Simulation summary

KMn(SO$_{4}$)$_{2}$ (#12) by r2SCAN+U → ⟨q$_{Bader}$⟩(K) 0.91 e, ⟨q$_{Bader}$⟩(Mn) 1.97 e, ⟨q$_{Bader}$⟩(S) 4.09 e, ⟨q$_{Bader}$⟩(O) -1.38 e
V$_{13}$Mn$_{3}$ (#38) by DFT (r2SCAN) → ⟨q$_{Bader}$⟩(V) 0.18 e, ⟨q$_{Bader}$⟩(Mn) -0.76 e